Computed values

W2TiSi2C5 (P3m1), neutral Si vacancy (site 1 of 2), 40-atom cell, from the pure elements by r2SCAN -> energy of formation 4.48 eV
ordered Sn0.1875Si0.8125 (Cm, no. 8), V_Si^× (site 13 of 13), Sn-rich environment, 48 atoms per supercell by HSE06 (remark: doubtful: it includes the strain energy of another functional's geometry) -> energy of formation 4.12 eV
AlCuMg14 (P-6m2, no. 187), V_Mg^× (next to 2 Cu and 10 Mg), supercell size: 48 atoms, reference: pure elements by PET-OMat-S (machine-learned potential) -> energy of formation 0.69 eV
Mg3RuZn8 (P3m1, no. 156), V_Mg^× (next to 4 Mg and 12 Zn), supercell size: 36 atoms, reference: pure elements by HSE06 (remark: doubtful: it includes the strain energy of another functional's geometry) -> energy of formation 1.40 eV
FSbSrZn (P4/nmm, no. 129), V_F^×, supercell size: 32 atoms, reference: pure elements by r2SCAN -> energy of formation 6.55 eV
AlMgZr2 (P4/mmm, no. 123), Ar_i^×, supercell size: 36 atoms, reference: pure elements by PET-OMat-S (machine-learned potential) -> energy of formation 2.58 eV
Cd2S3Se3Zn4 (Pmm2, no. 25), V_Se^× (site 2 of 3), supercell size: 24 atoms, reference: pure elements by PBEsol -> energy of formation 3.36 eV
Hf6RhSn2 (P-62m, no. 189), V_Sn^×, supercell size: 27 atoms, reference: pure elements by HSE06 (remark: doubtful: it includes the strain energy of another functional's geometry) -> energy of formation 3.49 eV